crystal  symmetry  system  functional  result
WMoRu  P4/nmm  -  r2SCAN+SOC  electronic density of states near the Fermi level (within about 0.2 eV) 0.677 states/eV per atom
ordered Sc0.5Al0.5N  R-3m  [11-20] axis strained uniaxially by -0.8%  WC  strain-induced change in total energy 0.805 meV atom⁻¹; uniaxial normal stress (compression negative) -3.346 GPa